| crystal | space group | method | remark | net magnetic moment [μB/atom] |
|---|---|---|---|---|
| CsNdTe2 | R-3m | PBEsol | not the ground state | 0.8 |